{"compound": "a-InZnO (In:Zn = 5:1)", "system": "In atom (bonded to 5 O; to 6 O without the defect; 2.23 Å from the defect) at an O vacancy (charge +2; the missing O was bonded to 4 In; nearest metals In at 2.2 Å, In at 2.2 Å, In at 2.4 Å, In at 2.4 Å and In at 3.0 Å)", "method": "HSE06 on r2SCAN geometries", "remark": "such values missed their lab check, which had only other elements; a learned potential made the glass", "¹¹⁵In quadrupolar coupling constant C_Q [MHz]": -279}
{"compound": "amorphous In-Ga-Zn oxide (In:Ga:Zn = 1:3:2)", "system": "In atom (bonded to 5 O and 1 H; to 5 O without the defect; 1.97 Å from the defect) at interstitial H (charge -1; as H on metal; nearest metals Zn at 1.8 Å, In at 2.0 Å, Zn at 2.6 Å, Ga at 2.8 Å and Ga at 2.9 Å)", "method": "LAK on r2SCAN geometries", "remark": "such values missed their lab check, which had only other elements; a learned potential made the glass; usually not the lowest form at this charge", "¹¹⁵In quadrupolar coupling constant C_Q [MHz]": 171}
{"compound": "amorphous In-Zn oxide (In:Zn = 1:1)", "system": "In atom (bonded to 6 O; 3.56 Å from the defect) at an O vacancy holding two H (charge +2; as one H on metal and a hydroxyl; the missing O was bonded to 3 In and 1 Zn; nearest metals Zn at 1.8 Å, In at 2.2 Å, In at 2.3 Å, In at 2.8 Å and In at 3.0 Å)", "method": "r2SCAN", "remark": "such values missed their lab check, which had only other elements; a learned potential made the glass", "¹¹⁵In quadrupolar coupling constant C_Q [MHz]": 235, "asymmetry parameter η of the electric field gradient tensor": 0.37}
{"compound": "amorphous In-Ga-Zn oxide (In:Ga:Zn = 10:1:1)", "system": "In atom (bonded to 5 O; 3.13 Å from the defect) at interstitial H (charge -1; as a hydroxyl; nearest metals In at 2.6 Å, In at 2.6 Å, In at 2.7 Å, In at 2.8 Å and In at 3.1 Å)", "method": "HSE06 on r2SCAN geometries", "remark": "such values missed their lab check, which had only other elements; a learned potential made the glass; it may ionize in a larger cell; metals trap two of the electrons, and in HSE06 such forms are almost never as stable as charge +1", "¹¹⁵In quadrupolar coupling constant C_Q [MHz]": -246}
{"compound": "amorphous In-Ga-Zn oxide (In:Ga:Zn = 2:3:1)", "system": "In atom (bonded to 6 O; 2.76 Å from the defect) at interstitial H (charge +1; as a hydroxyl; nearest metals Ga at 2.4 Å, Ga at 2.5 Å, Ga at 2.6 Å, In at 2.8 Å and Zn at 2.8 Å)", "method": "HSE06 on r2SCAN geometries", "remark": "such values missed their lab check, which had only other elements; a learned potential made the glass", "¹¹⁵In quadrupolar coupling constant C_Q [MHz]": -254}
{"compound": "a-InGaO (In:Ga = 1:1)", "system": "In atom (bonded to 5 O; to 6 O without the defect; 2.25 Å from the defect) at an O vacancy (charge 0; the missing O was bonded to 3 In and 1 Ga; nearest metals In at 1.7 Å, Ga at 1.8 Å, In at 2.2 Å, In at 2.6 Å and Ga at 3.0 Å)", "method": "r2SCAN", "remark": "such values missed their lab check, which had only other elements; a learned potential made the glass; the sign means little, as η is near 1", "¹¹⁵In quadrupolar coupling constant C_Q [MHz]": 232, "asymmetry parameter η of the electric field gradient tensor": 0.99}
{"compound": "amorphous mixed oxide of indium, gallium and zinc in the atomic proportions 3:2:1", "system": "In atom (bonded to 5 O; 3.64 Å from the defect) at interstitial H (charge -1; as H on metal; nearest metals In at 1.8 Å, Ga at 2.5 Å, Zn at 2.7 Å, In at 3.0 Å and Ga at 3.1 Å)", "method": "r2SCAN", "remark": "such values missed their lab check, which had only other elements; a learned potential made the glass; usually not the lowest form at this charge", "¹¹⁵In quadrupolar coupling constant C_Q [MHz]": 196, "asymmetry parameter η of the electric field gradient tensor": 0.25}
{"compound": "a-InGaO (In:Ga = 2:1)", "system": "In atom (bonded to 6 O; 2.77 Å from the defect) at an O vacancy (charge +2; the missing O was bonded to 2 In and 1 Ga; nearest metals Ga at 2.6 Å, In at 2.6 Å, In at 2.8 Å, In at 3.2 Å and In at 3.4 Å)", "method": "HSE06 on r2SCAN geometries", "remark": "such values missed their lab check, which had only other elements; a learned potential made the glass; includes a lasting rearrangement of the glass", "¹¹⁵In quadrupolar coupling constant C_Q [MHz]": 316}
{"compound": "amorphous In-Ga-Zn oxide (In:Ga:Zn = 1:2:1)", "system": "In atom (bonded to 5 O; 3.64 Å from the defect) at interstitial H (charge -1; as H on metal; nearest metals Ga at 1.6 Å, Zn at 2.2 Å, Zn at 2.6 Å, Ga at 3.1 Å and Ga at 3.2 Å)", "method": "HSE06 on r2SCAN geometries", "remark": "such values missed their lab check, which had only other elements; a learned potential made the glass; usually not the lowest form at this charge; includes a lasting rearrangement of the glass", "¹¹⁵In quadrupolar coupling constant C_Q [MHz]": -92}
{"compound": "a-InZnO (In:Zn = 2:1)", "system": "In atom (bonded to 5 O and 1 H; to 6 O without the defect; 2.26 Å from the defect) at an O vacancy holding two H (charge +2; as one H on metal and a hydroxyl; the missing O was bonded to 4 In; nearest metals In at 2.1 Å, In at 2.3 Å, In at 2.3 Å, In at 2.7 Å and Zn at 3.7 Å)", "method": "LAK on r2SCAN geometries", "remark": "such values missed their lab check, which had only other elements; a learned potential made the glass", "¹¹⁵In quadrupolar coupling constant C_Q [MHz]": 265}
{"compound": "amorphous In-Ga oxide (In:Ga = 1:5)", "system": "In atom (bonded to 6 O at 2.12 to 2.57 Å), defect-free, quenched sample 7", "method": "LAK on r2SCAN geometries", "remark": "such values missed their lab check, which had only other elements; a learned potential made the glass", "¹¹⁵In quadrupolar coupling constant C_Q [MHz]": 222}
{"compound": "a-InGaO (In:Ga = 3:1)", "system": "In atom (with a share of the trapped electrons; neighbours O at 2.24, 2.25, 2.30 and 2.33 Å; nearest metal In at 3.01 Å; 1.65 Å from the defect) at an O vacancy (charge 0; the missing O was bonded to 3 In and 1 Ga; nearest metals In at 1.7 Å, In at 2.0 Å, Ga at 2.4 Å, In at 2.7 Å and In at 3.6 Å)", "method": "LAK on r2SCAN geometries", "remark": "such values missed their lab check, which had only other elements; a learned potential made the glass", "¹¹⁵In quadrupolar coupling constant C_Q [MHz]": -227, "asymmetry parameter η of the electric field gradient tensor": 0.27}
{"compound": "amorphous In2O3", "system": "In atom (bonded to 5 O and 1 H; to 5 O without the defect; 2.00 Å from the defect) at interstitial H (charge -1; as H on metal; nearest metals In at 1.8 Å, In at 2.0 Å, In at 3.1 Å, In at 3.2 Å and In at 3.2 Å)", "method": "HSE06 on r2SCAN geometries", "remark": "such values missed their lab check, which had only other elements; a learned potential made the glass; usually not the lowest form at this charge; the sign means little, as η is near 1", "¹¹⁵In quadrupolar coupling constant C_Q [MHz]": -126}
{"compound": "a-InGaO (In:Ga = 1:2)", "system": "In atom (bonded to 5 O at 2.01 to 2.56 Å), defect-free, quenched sample 5", "method": "r2SCAN with semicore states", "remark": "such values missed their lab check, which had only other elements; a learned potential made the glass", "¹¹⁵In quadrupolar coupling constant C_Q [MHz]": 428}
{"compound": "amorphous mixed oxide of indium, gallium and zinc in the atomic proportions 3:1:1", "system": "In atom (bonded to 5 O; to 6 O without the defect; 2.99 Å from the defect) at interstitial H (charge -1; as a hydroxyl; nearest metals Zn at 2.3 Å, In at 2.5 Å, Zn at 2.5 Å, In at 2.7 Å and In at 3.0 Å)", "method": "r2SCAN", "remark": "such values missed their lab check, which had only other elements; a learned potential made the glass; metals trap two of the electrons, and in HSE06 such forms are almost never as stable as charge +1", "¹¹⁵In quadrupolar coupling constant C_Q [MHz]": 187, "asymmetry parameter η of the electric field gradient tensor": 0.42}
{"compound": "amorphous InGaZnO4", "system": "In atom (bonded to 6 O; 3.20 Å from the defect) at an O vacancy with one H 2.7 Å away (charge -1; as H on metal; the missing O was bonded to 1 In and 3 Zn; the metals nearest to the vacant site are In at 1.4 Å, Zn at 2.2 Å, Zn at 2.4 Å, Zn at 3.0 Å and In at 3.2 Å)", "method": "HSE06 on r2SCAN geometries", "remark": "such values missed their lab check, which had only other elements; a learned potential made the glass; metals trap two of the electrons, and in HSE06 such forms are almost never as stable as charge +1; includes a lasting rearrangement of the glass", "¹¹⁵In quadrupolar coupling constant C_Q [MHz]": -123}
{"compound": "amorphous mixed oxide of indium, gallium and zinc in the atomic proportions 4:2:3", "system": "In atom (with a share of the trapped electrons; neighbours O at 2.13, 2.18, 2.36, 2.38 and 2.58 Å; nearest metal In at 2.84 Å; 1.78 Å from the defect) at an O vacancy holding one H (charge -1; as H on metal; the missing O was bonded to 2 In and 1 Ga; nearest metals In at 1.8 Å, In at 1.8 Å, Ga at 2.1 Å, In at 3.1 Å and Ga at 3.2 Å)", "method": "r2SCAN", "remark": "such values missed their lab check, which had only other elements; a learned potential made the glass; it may ionize in a larger cell; metals trap two of the electrons, and in HSE06 such forms are almost never as stable as charge +1", "¹¹⁵In quadrupolar coupling constant C_Q [MHz]": 226, "asymmetry parameter η of the electric field gradient tensor": 0.48}
{"compound": "amorphous In-Zn oxide (In:Zn = 1:2)", "system": "In atom (bonded to 6 O at 2.09 to 2.36 Å), defect-free, quenched sample 5", "method": "r2SCAN with semicore states", "remark": "such values missed their lab check, which had only other elements; a learned potential made the glass; the sign means little, as η is near 1", "¹¹⁵In quadrupolar coupling constant C_Q [MHz]": 259}
{"compound": "amorphous mixed oxide of indium, gallium and zinc in the atomic proportions 1:1:2", "system": "In atom (bonded to 5 O and 1 H; to 5 O without the defect; 2.18 Å from the defect) at interstitial H (charge -1; as H on metal; nearest metals Ga at 1.7 Å, Zn at 2.2 Å, In at 2.2 Å, Zn at 2.8 Å and In at 3.1 Å)", "method": "HSE06 on r2SCAN geometries", "remark": "such values missed their lab check, which had only other elements; a learned potential made the glass; usually not the lowest form at this charge", "¹¹⁵In quadrupolar coupling constant C_Q [MHz]": -187}
{"compound": "amorphous mixed oxide of indium, gallium and zinc in the atomic proportions 4:1:1", "system": "In atom (bonded to 6 O at 2.10 to 2.28 Å), defect-free, quenched sample 7", "method": "r2SCAN with semicore states", "remark": "such values missed their lab check, which had only other elements; a learned potential made the glass", "¹¹⁵In quadrupolar coupling constant C_Q [MHz]": -261}
{"compound": "amorphous mixed oxide of indium, gallium and zinc in the atomic proportions 3:1:2", "system": "In atom (bonded to 6 O and 1 H; to 6 O without the defect; 2.07 Å from the defect) at an O vacancy holding two H (charge 0; as two H on metals; the missing O was bonded to 1 In and 2 Zn; nearest metals Zn at 2.0 Å, In at 2.0 Å, Zn at 2.3 Å, In at 3.2 Å and Ga at 3.5 Å)", "method": "LAK on r2SCAN geometries", "remark": "such values missed their lab check, which had only other elements; a learned potential made the glass", "¹¹⁵In quadrupolar coupling constant C_Q [MHz]": -278}
{"compound": "amorphous mixed oxide of indium, gallium and zinc in the atomic proportions 2:1:1", "system": "In atom (neighbours O at 2.07, 2.09, 2.15, 2.17 and 2.24 Å; nearest metal Ga at 3.14 Å; 3.64 Å from the defect) at an O vacancy (charge +2; the missing O was bonded to 2 Ga and 1 Zn; nearest metals Ga at 1.8 Å, Zn at 1.9 Å, Ga at 2.7 Å, Ga at 2.7 Å and Ga at 3.4 Å)", "method": "HSE06 on r2SCAN geometries", "remark": "such values missed their lab check, which had only other elements; a learned potential made the glass", "¹¹⁵In quadrupolar coupling constant C_Q [MHz]": -172, "asymmetry parameter η of the electric field gradient tensor": 0.62}
{"compound": "amorphous mixed oxide of indium, gallium and zinc in the atomic proportions 1:1:4", "system": "In atom (bonded to 5 O at 2.08 to 2.25 Å), defect-free, quenched sample 5", "method": "LAK on r2SCAN geometries", "remark": "such values missed their lab check, which had only other elements; a learned potential made the glass", "¹¹⁵In quadrupolar coupling constant C_Q [MHz]": 158}
{"compound": "amorphous mixed oxide of indium, gallium and zinc in the atomic proportions 5:1:3", "system": "In atom (with a share of the trapped electrons; neighbours O at 2.08, 2.12, 2.17 and 2.59 Å; nearest metal In at 3.03 Å; 1.7 Å from the defect) at an O vacancy (charge 0; the missing O was bonded to 2 In, 1 Ga and 1 Zn; nearest metals In at 1.7 Å, In at 1.9 Å, Zn at 2.6 Å, Ga at 3.2 Å and Ga at 3.3 Å)", "method": "HSE06 on r2SCAN geometries", "remark": "such values missed their lab check, which had only other elements; a learned potential made the glass", "¹¹⁵In quadrupolar coupling constant C_Q [MHz]": 162, "asymmetry parameter η of the electric field gradient tensor": 0.22}